Calculations on the dissociation of adsorbed N<sub>2</sub>H<sub>4</sub> into adsorbed NH<sub>2</sub>NH and H on Cl-precovered Rh(211) (5.6 Cl atoms per nm²) (simulation cell of 1.07 nm² in the surface plane) with r²SCAN+rVV10//rev-vdW-DF2 (remark: not checked against measurements; the slab's lower magnetic state isn't used) yield a reaction energy (each species adsorbed separately) of 0.12 eV.

Calculations on the complex formed by a La atom occupying a Hf lattice site and a C atom occupying an O lattice site in monoclinic HfO<sub>2</sub> (O site with 4 Hf ligands, mean bond length 2.20 Å, net spin moment 0 μB when the charge is -1 and 1 μB when it is -2, metastable geometry at charge -1) with DD-r²SCAN (remark: a lower electronic state was found; such values missed their lab check) yield a relaxation energy (charge -1, from the geometry of charge -2) of 0.87 eV, a Huang Rhys factor (charge -1, from the geometry of charge -2) of 25, an effective phonon energy (charge -1, along the -1/-2 configuration coordinate) of 27 meV, a relaxation energy (charge -2, from the geometry of charge -1) of 0.88 eV, a Huang Rhys factor (charge -2, from the geometry of charge -1) of 25 and an effective phonon energy (charge -2, along the -1/-2 configuration coordinate) of 28 meV.

With rev-vdW-DF2, we obtain for the band of the Si-O stretch of OH bonded to Si (mixed with the bend of OH bonded to Si; motion of the slab's own bonds; the higher in wavenumber of 2 such; one mode per cell) at the reacting site before the step O-H* + O-SiH3* → (O)2SiH2* + H2 (earlier: SiH3(NiPr2) binds at O-H and loses NiPr2 as HNiPr2) on amorphous SiO<sub>2</sub> with 4.1 OH/nm² (lateral cell size 1.5 nm²) (remark: not checked against measurements; one small patch, and a learned potential made the glass) an infrared intensity (per cell, field normal to the surface) of 8.4 km/mol.

With DD-r²SCAN, we obtain for the complex formed by a Na interstitial and substitutional Pt in Si (lowest-energy structure taken separately for each charge) (remark: the spin is unsure) a relaxation volume (charge +1, Fermi level at the valence band top) of 12.8 Å³, a relaxation volume (charge +1, Fermi level at the conduction band bottom) of 10.1 Å³, a slope of the formation energy with tensile biaxial strain in the (001) plane (charge +1, Fermi level at the valence band top, minimum over orientations) of -176 meV/%, a slope of the formation energy with tensile biaxial strain in the (001) plane (charge +1, Fermi level at the valence band top, maximum over orientations) of 30 meV/%, a slope of the formation energy with tensile strain under uniaxial stress along [110] (charge +1, Fermi level at the valence band top, minimum over orientations) of -118 meV/% and a slope of the formation energy with tensile strain under uniaxial stress along [110] (charge +1, Fermi level at the valence band top, maximum over orientations) of 14 meV/%.

Calculations on the complex formed by a C atom occupying a B lattice site and a C atom occupying a B lattice site in BN in F-43m (charge -1, spin 1/2, about C1 symmetry, nucleus: B with 4 N at 1.53 to 1.56 Å, 2.5 Å from the atom with the most spin) with PBEsol on HSE06 geometries (remark: this charge is never the stable one) yield an isotropic ¹¹B hyperfine coupling a of 17.4 MHz, an axial ¹¹B hyperfine coupling b (A∥ = a + 2b) of 1.61 MHz and a net spin on the atom (in its Voronoi cell) of 0.013 electrons.

Calculations on the band of the symmetric C-H stretch of CH3 bonded to Al (2 modes per cell) at the reacting site after the step O-SiMe3* + AlMe3 → O-AlMe2* + SiMe4 (earlier: SiMe3(NMe2) binds at O-H and loses NMe2 as HNMe2) on OH-terminated α-Al<sub>2</sub>O<sub>3</sub>(0001) with 15.3 bridging OH nm⁻² (lateral cell size 1.4 nm²) with r²SCAN+rVV10 (remark: the product may have lower forms) yield a mean length of the stretching bonds of 1.099 Å and a Cartesian force constant between the bond's two atoms (along the bond) of 29.1 eV/Å².

Calculations on cleavage fracture on a (111) plane decorated with Ru_Ir substitutional defects in Ir in Fm-3m (ruthenium sheet concentration 3.91/nm², equivalent to 1 in every 4 primitive planar cells, neutral supercell, split at an interlayer distance of 2.22 Å) with r²SCAN+rVV10 on r²SCAN geometries (remark: the same calculation in r2SCAN missed its lab check; may be of another magnetic state) yield a change in the relaxed work of separation per Ru atom (its segregation energy from the crystal to the new surface, negative if it embrittles) of 0.23 eV and a relative change in the relaxed work of separation (from the pure crystal's) of 2.5 %.

Calculations on an added N atom (bonded to 1 C at 1.62 Å and 3 Si at 1.90 to 1.96 Å; 0.1 Å into the 4H-SiC from the interface at the Si face (0001) of 4H-SiC) at a C dangling bond (backed by three Si, a C adatom over a second-layer C) with N in place of the C (charge +2; 0.1 Å into the 4H-SiC from the interface at the Si face (0001) of 4H-SiC) in a stack of SiO<sub>2</sub>/4H-SiC stack with (0001) and (000-1) interfaces with HSE06 ΔSCF (remark: atoms' shifts narrowly missed their lab check; one small model of the interface) yield a core-level N 1s binding energy (from the valence band maximum of 4H-SiC, calibrated to one measured line) of 399.21 eV.

Calculations on the reaction CH<sub>3</sub>OH* + Cl* → CH<sub>3</sub>O* + HCl* on Ru(0001) precovered with 5.9 Cl per nm² (simulation cell of 1.02 nm² in the surface plane) with RPBE//rev-vdW-DF2 (remark: the saddle has no imaginary mode on a rigid slab; the barrier may be too low, as DFT didn't follow the whole path; DFT didn't follow the whole path; the saddle is mainly another motion than the bond's breaking) yield an activation barrier from the separately adsorbed reactants of 1.59 eV and a reverse activation barrier from the separately adsorbed products of 0.48 eV.

Calculations on the complex formed by a B atom occupying a Si lattice site and an Al atom occupying a Si lattice site in zinc blende SiC (lowest-energy structure taken separately for each charge) with DFT (r2SCAN) (remark: not checked against measurements) yield a lowest principal value of the elastic dipole (positive if it expands the crystal) (charge -1, Fermi level at the valence band top) of -6.4 eV, a middle principal value of the elastic dipole (positive if it expands the crystal) (charge -1, Fermi level at the valence band top) of -2.8 eV and a highest principal value of the elastic dipole (positive if it expands the crystal) (charge -1, Fermi level at the valence band top) of -1.7 eV.